[ωB97M-V//ωB97X-D3(BJ)] gaseous MoBr(CO)4, name: bromotetracarbonylmolybdenum: anion energy change on optimisation from the neutral molecule's geometry = -0.33 eV